DFT results

With DFT-LDA, we obtain for YSnSbS4 in #119 (at the lattice parameters of SnBiSbS4) (remark: doubtful: the gap is so narrow that the bands may be crossed or inverted) a computed smallest direct gap of 0.214 eV.